Computed values

crystal, space group, method, net spin moment [μB per atom]
YAgSe2, P-421m, r²SCAN, 0.00